Simulation summary

Compound  Space group  Case  Functional  Remark  Ionisation energy [eV]
MgGaAs  C2  (001) surface, 22.5 Å film  HSE06  -  3.58
Ag2Au2AsF  Fdd2  (010) surface, 3.6 Å film  PBEsol  -  5.04
Li2TlCl3  -  film with its surfaces parallel to the (010) planes, around 8 Å in thickness, indices relative to the ordered structure's axes, outermost Tl exchanged for In  PBEsol  -  6.21
(001)-oriented manganese hexafluorotitanate surface  Fm-3m, cubic  film thickness 15.8 Å  HSE06  -  8.49
(0001)-oriented NiGeO3 surface  R-3, rhombohedral  film thickness 18.2 Å  HSE06  -  6.42
(100)-oriented ordered Cd0.8Hg0.2Te surface  I-4m2, tetragonal  film thickness 9.2 Å  BEEF-vdW  -  5.43
ordered W0.5Mo0.5S2  Pc, monoclinic  ultrathin sheet, 2 ML  rev-vdW-DF2  doubtful  5.58
(100)-oriented La2SnSe5 surface  Pbam, orthorhombic  film thickness 8.1 Å  LDA  -  6.00